Computed values

crystal	space group	theory	result
MgSnP2	P-4m2	HSE06	theoretical smallest valence-to-conduction band separation at the same k-point 1.43 eV
CaGa2O4	P2_1/c	HSE06	theoretical smallest valence-to-conduction band separation at the same k-point 4.88 eV; bandgap calculated with spin–orbit coupling (SOC) 4.88 eV